PBEsol run on a single Ti adatom on W(110), with half a layer of O in threefold hollows (2×1), including any reaction with the surface (remark: the same calculation in r2SCAN+rVV10 missed its lab check; it reacts with the surface, and a lower structure may well be missing) finished: binding energy against the free atom (positive if bound) = 5.92 eV
a mean-field microkinetic model on optB88-vdW//rev-vdW-DF2 (worse than guessing on published processes) run on thermal ALD of Cu on Cu(111) from [Cu(iPr-amd)]2, then O3, then H2, doses: 10 Pa for 2 s then 100 Pa for 10 s then 100 Pa for 10 s, with 5 s purges, iPr-amd: N,N'-diisopropylacetamidinate (remark: this model missed its lab check; the precursor already loosens a ligand as it lands; the model has no sink for the precursor's carbon, so any that stays limits growth; saturation is unsure, as dense layers rebuild the surface; no growth of Cu, with solid CuO favoured; that may be false, as this functional puts deposition too far uphill) finished: net Cu growth per cycle (100 °C) = 0.00 atoms/nm²
PBEsol run on (101)-oriented alpha-cristobalite SiO₂ with 4.9 Q3 Si-OH surface sites per nm², band of the symmetric Ir-C stretch of CH bonded to two C and Ir (one mode per cell) at the reacting site after the step O-H* + Ir(MeCp)(chd) → O-Ir(chd)* + MeCpH (chd = 1,3-cyclohexadiene), 1.6 nm² surface cell (remark: the product may have lower forms) finished: mean length of the stretching bonds = 2.097 Å
LAK on r2SCAN geometries run on amorphous In-Ga-Zn oxide (In:Ga:Zn = 2:3:1), Ga atom (bonded to 4 O; to 5 O without the defect; 2.20 Å from the defect) at an O vacancy (charge +2; the missing O was bonded to 2 In and 2 Ga; nearest metals Ga at 2.2 Å, In at 2.4 Å, In at 2.5 Å, Ga at 3.0 Å and Ga at 3.3 Å) (remark: such values missed their lab check; a learned potential made the glass) finished: quadrupole coupling C_Q of ⁷¹Ga = -14.2 MHz
r2SCAN+rVV10 run on bare Ta(110) slab, C atom (in C14H17Ru; bonded to 2 C, and to 3 Ta of the surface) of reacted Ru(EtCp)2 (split into C14H17Ru (on Ta) and H (on Ta)), adsorption density 0.81 nm⁻² (remark: other products may be lower) finished: shortest bond length C-C = 1.44 Å, longest bond length C-C = 1.51 Å, shortest bond length C-Ta (to the surface) = 2.18 Å, longest bond length C-Ta (to the surface) = 2.40 Å, height above the adsorbate-free surface's top heavy atom = 1.5 Å
PBEsol on r2SCAN geometries run on Na substituted at the Ti position in non-crystalline Ti₃₈B₂₅N₃₇, averaged over sites (remark: not checked against measurements; a learned potential made the glass) finished: substitution energy (against bulk Na and bulk Ti) = 2.92 eV
r2SCAN on HSE06 geometries run on alpha-quartz GeO₂, aluminum–hafnium complex (Al_Ge–Hf_Ge), charge 0, spin 1/2, about C1 symmetry, nucleus: O with 1 Al at 1.81 Å and 1 Hf at 2.03 Å, with the most spin (remark: HSE06, which gave the structure, may spread the hole too far) finished: quadrupole coupling eQVzz/h of ¹⁷O = -10.7 MHz, net spin on the atom (in its Voronoi cell) = 0.621 electrons
r2SCAN molecular dynamics run on structurally rearranged amorphous Si₃N₄ surface bearing NH₂ and NH groups, recoil ejection of N from the surface, N recoil perpendicular to and away from the surface, site 2.80 Å below the outermost atom, 3 N–Si surface bonds, cell area 1.16 nm², 0 K (remark: not checked against measurements; a learned potential made the glass; from the kinematics of one elastic head-on hit from behind, so not a sputtering threshold) finished: minimum He ion energy to give the threshold recoil = 16.6 eV, minimum Ne ion energy to give the threshold recoil = 11.9 eV, minimum Ar ion energy to give the threshold recoil = 14.9 eV, minimum Kr ion energy to give the threshold recoil = 23.4 eV, minimum Xe ion energy to give the threshold recoil = 33.0 eV, minimum electron energy to give the threshold recoil = 68.7 keV
PBEsol on r2SCAN+rVV10 geometries run on a free-standing (001) film of 6 cation layers cut from tetragonal (P42/nmc) Hf0.5Zr0.5O2, indexed on a 3.6 × 3.6 × 5.2 Å cell, Hf and Zr in alternate planes, with 1 × (O replaced by NH) on each face per 26 Å² cell (remark: not checked against measurements; it may have no barrier to the lower form; only metastable) finished: surface energy (mean of both faces, relative to the crystal and free NH3 and H2O at 0 K) = 2.01 J/m², energy relative to the bulk monoclinic (P21/c) phase and free NH3 and H2O at 0 K = 641.6 meV per cation
HISS run on α-Al₂O₃, yttrium–vacancy complex (Y_Al–v_O), net magnetization 1 μB (q = +3), 0 μB (q = +2) (remark: such values missed their lab check) finished: vertical emission energy if radiative (electron capture at charge +3) = 6.90 eV, vertical photoionization energy (hole release from charge +3) = 2.55 eV
r²SCAN run on Hf (space group P6₃/mmc), decohesion between adjacent (101̄1) planes, split where the atomic layer spacing is 2.02 Å (remark: r2SCAN probably overstates the clean faces' magnetism) finished: largest atomic magnetic moment (at a rigid opening of 0.8 Å) = 0.24 μB, largest atomic magnetic moment (at a rigid opening of 1.05 Å) = 0.24 μB, largest atomic magnetic moment (at a rigid opening of 3.6 Å) = 0.14 μB, largest atomic magnetic moment (rigidly separated, far apart) = 0.24 μB
r2SCAN+rVV10 run on H/Si₀.₅Ge₀.₅(100)-(2×1) at a coverage of one H on each dimer atom, etch step H2O2(g) → H2O (near the surface, with no covalent bond to it) + O (on a further Si and a further Si), with the surface's Si-Si parted (the first reaction of H2O2 near the Si-Ge back bond of (*Ge)2(*GeH)SiH), near the site: one Ge that starts bonded to Si at 2.39, Si at 2.40, Si at 2.44 and Ge at 2.45 Å, 1.22 nm² cell (remark: this method missed its lab check on barriers; another bond may react more easily; one random arrangement of the alloy) finished: activation barrier (from the adsorbed state) = 0.70 eV, transition-state energy (relative to the separated reactants) = 0.39 eV, reverse barrier = 5.40 eV, overall barrier (largest rise from any state to a later one) = 0.70 eV
r2SCAN+rVV10 run on Ruddlesden-Popper Sr5Ti4O13 with 1 La for Sr and 1 Sc for Ti in 2 formula units, lowest arrangement found, stress-free, space group P1 (remark: not checked against measurements) finished: effective coordination number of La = 9.6, largest displacement of La from its ideal site = 0.05 Å, mean bond length of Ti = 1.952 Å, shortest bond of Ti = 1.911 Å, effective coordination number of Ti = 5.9, largest displacement of Ti from its ideal site = 0.12 Å
ωB97X-D3(BJ) run on the reactant complex of the gas-phase oxidative addition Ru(Me-amd)2(CO) + SiH2Cl2 → Ru(Me-amd)2(SiH2Cl)Cl(CO), singlet; Me-amd: N,N'-dimethylacetamidinate finished: Si-Cl distance (bond that the reaction breaks) = 2.13 Å, Si-Cl Mayer bond order (bond that the reaction breaks) = 1.04, Ru-Si distance (bond that the reaction forms) = 2.35 Å, Ru-Si Mayer bond order (bond that the reaction forms) = 0.68, Ru-Cl distance (bond that the reaction forms) = 3.74 Å, Ru-Cl Mayer bond order (bond that the reaction forms) = 0.05
optB88-vdW//rev-vdW-DF2 run on BH₃ on O/Mo(110) at an O precoverage of 10.7 atoms/nm², supercell area of 1.12 nm² (remark: the same calculation in rev-vdW-DF2 missed its lab check on clean surfaces; the layer rearranges into a higher form than its reference, and a lower one may exist; the layer has a lower arrangement that the search missed) finished: change in adsorption energy from the clean surface (positive if weaker) = 0.82 eV
rev-vdW-DF2 run on adsorbed CH₃ on the ruthenium (0001) surface already bearing 1.9 methylcyclopentadienyl groups per square nanometer, supercell area of 1.59 nm² finished: net Bader charge on the adsorbate = -0.33 e, work function change on adsorption = -0.08 eV, highest harmonic wavenumber of the adsorbate = 2868 cm-1
HSE06 run on ferroelectric orthorhombic HfO₂, titanium–zirconium complex (Ti_Hf–Zr_Hf), charge +1, spin 1/2, about C1 symmetry, nucleus: Zr with 7 O at 2.01 to 2.51 Å, part of the defect, 4.68 Å from the atom with the most spin (remark: not checked against measurements; a lower, rearranged state exists; the electron may be partly the host's own) finished: quadrupole coupling eQVzz/h of ⁹¹Zr = -42.5 MHz, field-gradient asymmetry η = 0.55
r2SCAN+rVV10 run on GaN (0001) face bearing NH₃ on one in four first-layer Ga atoms and NH₂ on all the others, once Br has displaced 5.7 NH₂/nm², 1.05 nm² supercell (remark: a rebuilt layer, which a real surface needn't reach; from a provisional projection; the polar slab has an unscreened field) finished: mean ICOHP of the intact back bonds to N before the modification (surface Ga bonded to 1 Br of the added atoms) = -5.69 eV, mean ICOHP of the intact back bonds to N after the modification (surface Ga bonded to 1 Br of the added atoms) = -5.70 eV
RPBE//rev-vdW-DF2 run on an adlayer of dmap on Al-terminated Ni2Al3(10-11), 1.21 nm² cell, dmap: 1-dimethylamino-2-propoxide (remark: not checked against measurements; lies above a mixture of thinner and denser layers in rev-vdW-DF2) finished: mean formation energy per adsorbate (3.3 per nm², against CH4(g), H2O(g), NH3(g) and H2(g)) = 5.37 eV
r2SCAN+rVV10 + transition-state theory with a kT/h prefactor run on a regular O atom near the interface of amorphous Al2O3 on SnO(001), 1.5 Å into the amorphous Al2O3 from interface 2, total charge +1, reaction: O-H → H on another O, sought towards the channel's middle (remark: one path at one site in one model; not checked against measurements) finished: log10 of the zero-point-corrected forward rate per second (at 125 °C) = -5.1, log10 of the zero-point-corrected forward rate per second (at 400 °C) = 2.5, log10 of the zero-point-corrected reverse rate per second (at 125 °C) = -7.2, log10 of the zero-point-corrected reverse rate per second (at 400 °C) = 1.3
PBEsol run on a-InGaZnO₄ with 6.9 surface OH sites per nm², band of the Ga-O stretch of OH bonded to Ga (one mode per cell) at the reacting site before the step O-SiH2(NEt2)* + H2O → O-SiH2(OH)* + HNEt2 (earlier: SiH2(NEt2)2 binds at O-H and loses NEt2 as HNEt2), 1.2 nm² surface cell (remark: one small patch, and a learned potential made the glass) finished: mean length of the stretching bonds = 1.832 Å
harmonic transition-state theory on rev-vdW-DF2 run on reaction Ru(CO)4* → Ru(CO)3* + CO* on Ru/Si-terminated CsCl-type RuSi(110) precovered with 3.1 N(CH3)2 per nm², supercell area of 0.97 nm² (remark: this method missed its lab check on clean surfaces' barriers; the surface itself rearranges; may be too fast, as any rise to the separated fragments isn't counted) finished: log10 of the forward rate constant in s⁻¹ (200 °C) = 2.7, log10 of the forward rate constant in s⁻¹ (300 °C) = 4.4, log10 of the forward rate constant in s⁻¹ (400 °C) = 5.6, log10 of the reaction probability per collision from the gas (300 °C, if the layer doesn't block it) = 0.0
LAK on r2SCAN geometries run on amorphous In-Ga oxide (In:Ga = 1:5), O atom (of a hydroxyl; neighbours Ga at 2.00 Å (which has 5 O), In at 2.23 Å (6 O), Ga at 2.26 Å (6 O); H at 0.981 Å; 0.98 Å from the defect) at interstitial H (charge +1; as a hydroxyl; nearest metals Ga at 2.4 Å, Ga at 2.6 Å, Ga at 2.7 Å, In at 2.8 Å and In at 2.9 Å) (remark: such values missed their lab check; a learned potential made the glass) finished: quadrupole coupling C_Q of ¹⁷O = -5.40 MHz, field-gradient asymmetry η = 0.53
ωB97M-V/C-PCM//B3LYP-D4 run on the aqueous cleavage of the Si-Ge bond of Si(OH)3-GeH3 (a cluster model of SiGe) by F⁻ with NH4⁺, 3 further explicit waters, etchant at 1 mol/L, its parts already together, associative path (remark: this method missed its lab check) finished: Gibbs energy of the product complex relative to the separated reactants (25 °C) = -74.2 kJ/mol
r²SCAN run on c-BAs, manganese diffusing interstitially, path: the lowest for long-range travel, charge +1 (remark: not checked against measurements) finished: migration barrier at a hydrostatic volume change of -1.5% = 1.633 eV, migration barrier at a hydrostatic volume change of +1.5% = 1.481 eV, migration barrier at -2% biaxial strain in the (001) plane in the most favourable orientation = 1.713 eV, migration barrier at +2% biaxial strain in the (001) plane in the most favourable orientation = 1.402 eV, migration barrier at -1% strain under uniaxial stress along [110] in the most favourable orientation = 1.525 eV, migration barrier at +1% strain under uniaxial stress along [110] in the most favourable orientation = 1.444 eV
HSE06 ΔSCF run on HfO₂/SiO₂ dielectric stack on the (001) surface of Si₀.₇₅Ge₀.₂₅ constrained in plane to the Si lattice constant, O atom (bonded to 2 Si at 1.61 to 1.63 Å with an angle of 148°; 2.1 Å from the defect's centre; at the Si0.75Ge0.25/SiO2 interface at the channel's lower face) at a Si dangling bond (backed by two Ge and one O) with added Cl (charge 0; 0.5 Å into the amorphous SiO2 from the Si0.75Ge0.25/SiO2 interface at the channel's lower face) in a stack (remark: atoms' shifts narrowly missed their lab check; one small model of the interface; the alloy is an ordered stand-in) finished: core-level O 1s binding-energy shift (relative to the same atom without the defect) = 0.08 eV
optB86b-vdW on r2SCAN geometries run on RuTi (space group Pm3̄m), scandium diffusing by the vacancy mechanism, substitutional on the Ti site, paired with V_Ti (remark: not checked against measurements; an upper bound; activation energies built on it missed their lab check) finished: migration barrier (in all three dimensions) = 2.52 eV, top of the highest hop in which the guest moves (above the lowest guest-vacancy pair) = 2.11 eV
r2SCAN+rVV10 run on Mg-Si co-doped wurtzite AlN with 16.7% Mg and 16.7% Si on the cation sites, (0001)-oriented film at 0% biaxial strain, single Al₃₂Mg₈Si₈N₄₈ special quasirandom structure, lowest unconstrained polarization-switching path found for 48 formula units (remark: not checked against measurements) finished: switching barrier = 87.0 meV per formula unit
RPBE run on Co (space group Fm-3m), P trapped at a vacancy, ferromagnetic, P next to 12 Co, including the vacancy's formation, P taken from P2 gas (remark: not checked against measurements) finished: solution energy (without zero-point energy) = -1.10 eV, solution energy (with zero-point energy) = -1.10 eV
DD-PBE0 on HSE06 geometries run on zinc-blende GaAs (space group F-43m), Ga on As's site next to Ga on As's site, charge +1, spin 1/2, about Cs symmetry, nucleus: Ga with 3 As at 2.44 to 2.46 Å and 1 Ga at 2.56 Å, 2.56 Å from the atom with the most spin, mean of 2 alike (remark: the ground state is unsure; the isotropic part lacks core polarization) finished: isotropic ⁶⁹Ga hyperfine coupling a = 154 MHz, axial ⁶⁹Ga hyperfine coupling b (A∥ = a + 2b) = 37.7 MHz
PBE0-D3(BJ)/SMD//B3LYP-D4 run on the aqueous cleavage of the Si-Si bond of SiH2(SiH3)-SiH3 (a cluster model of silicon) by OH⁻, 6 further explicit waters, etchant at 1 mol/L, associative path (remark: this method missed its lab check; the change with temperature is unreliable) finished: log10 of the Eyring rate per bond in s⁻¹ (80 °C, 1 mol/L of etchant) = 2.7
LAK on r2SCAN geometries run on amorphous InGaO_x (In/Ga = 1/2), In atom (bonded to 6 O; to 5 O without the defect; 2.96 Å from the defect) at interstitial H (charge -1; as a hydroxyl; nearest metals Ga at 2.3 Å, Ga at 2.5 Å, Ga at 2.5 Å, Ga at 2.6 Å and In at 3.0 Å) (remark: such values missed their lab check, which had only other elements; a learned potential made the glass; metals trap two of the electrons, and in HSE06 such forms are almost never as stable as charge +1; includes a lasting rearrangement of the glass) finished: quadrupole coupling C_Q of ¹¹⁵In = -308 MHz